Formula & Case & Method & Remark & Result \\
\hline
monoclinic ZrO$_2$ & Sr substitutional on Zr next to a missing O atom, charge +1, spin 1/2, on the O site with 3 Zr at a mean 2.09 Å, about C1 symmetry, nucleus: Zr with 7 O at 2.03 to 2.26 Å, 2.17 Å from the atom with the most spin & hybrid DFT (HSE06) & this charge is never the stable one; the isotropic part is numerically unsure by about 3 MHz; the isotropic part lacks core polarization & ⁹¹Zr isotropic hyperfine coupling constant -1.08 MHz \\
amorphous HfO$_2$ surface with F at an areal density of 6.7 atoms/nm² & surface Hf atom (bonded to 5 O and F, and to C of the adsorbate; 3.3 Å below the adsorbate-free surface's top heavy atom) beside intact adsorbed AlMe3, surface concentration Γ = 0.84 nm⁻² & r2SCAN+rVV10 & one small patch, and a learned potential made the glass; the surface is metastable, as it has a lower form & smallest bond length d(Hf–O) 2.00 angstrom; maximum Hf–O bond length 2.61 angstrom; Hf-F bond distance 2.11 angstrom; Hf–C bond length to the adsorbate 2.61 angstrom \\
amorphous phase of In-Ga-Zn-O with 1:1:4 cation stoichiometry & Zn atom (neighbours O at 2.07, 2.10, 2.13 and 2.27 Å; H at 1.67 Å; nearest metal In at 2.80 Å; 1.67 Å from the defect) at an O vacancy with one H 4.2 Å away (charge -1; as H on metal; the missing O was bonded to 1 In and 3 Zn; the metals nearest to the vacant site are Ga at 1.5 Å, In at 1.8 Å, Zn at 2.5 Å, Zn at 2.6 Å and Zn at 3.3 Å) & HSE06 ΔSCF on r2SCAN geometries & not checked against measurements; a learned potential made the glass; metals trap two of the electrons, and in HSE06 such forms are almost never as stable as charge +1; without the cell's charged background, about 0.2 eV higher per unit of positive charge & Zn 2p core-level shift (CLS) from the mean Zn binding energy in the pristine film 0.32 eV \\
acid dissociation [B(C$_6$H$_5$O$_2$)(OH)$_2$] ⇌ [B(C$_6$H$_4$O$_2$)(OH)$_2$]⁻ + H⁺ in water & ligand, in any protonation state: catecholate & PBE0-D3(BJ)/SMD//B3LYP-D4 with no outer waters and a literature proton hydration energy & the same calculation in ωB97M-V/SMD missed its lab check; the method's mean absolute error on like measurements is 4.1 log units & acid dissociation exponent at 25 °C 3.3 \\
a 4-atom Mg cluster on bare InP(110) & lowest form found, unreacted with the surface & r2SCAN+rVV10 & this method missed its lab check; a much lower form may have been missed; rests on an intact structure that is metastable against reacting with the surface; the flat form isn't level & per-atom energy with the bulk metal as zero 0.19 eV; binding energy per atom relative to free atoms (positive = bound) 1.63 eV; fragmentation energy into adsorbed clusters of 2 and 2 atoms 0.22 eV \\
amorphous InGaZnO$_4$ with a low mass density of 4.75 g cm⁻³ & O atom (bonded to 1 In and 2 Ga; 3.60 Å from the defect) at two interstitial H from a split H2 (charge 0; as one H on metal and a hydroxyl; the metals nearest to either H are Zn at 1.6 Å, Ga at 2.5 Å, Zn at 2.5 Å, Ga at 3.2 Å and In at 3.7 Å) & LAK on r2SCAN geometries & such values missed their lab check; a learned potential made the glass & ¹⁷O quadrupole coupling C_Q (eQV_zz/h) 5.19 MHz \\
gas-phase pre-insertion complex of WBr₅ and SiCl₂ leading to W(SiBrCl₂)Br₄ & doublet state & ωB97X-D3(BJ) & - & S − S(separated reactants) at 298 K and 1 bar -175.2 J/(mol K); tungsten–chlorine interatomic distance for the additional bond joining the reactants 2.51 angstrom; Mayer bond index of the additional W–Cl bond joining the two reactants 0.56; q$_{Hirshfeld}$ (first reactant fragment) 0.06 e; net spin population on the first reactant fragment 0.96 \\
(101) face of α-cristobalite (SiO$_2$) bearing 4.9 single silanols (≡Si–OH) per square nanometre & reaction O-SiH2(NEt2)* + N2H4 → O-SiH2(NHNH2)* + HNEt2 (co-reactant's ligand exchange; following O-H* + SiH2(NEt2)2 → O-SiH2(NEt2)* + HNEt2; the grafted Si is bonded to one O of the surface), 1.63 nm² supercell & HSE06-D3(BJ)//r2SCAN+rVV10 & r2SCAN+rVV10 missed its lab check on barriers; a higher saddle may lie on the way; the by-product is still bonded & activation barrier for the reverse reaction, starting from the adsorbed products 0.06 eV \\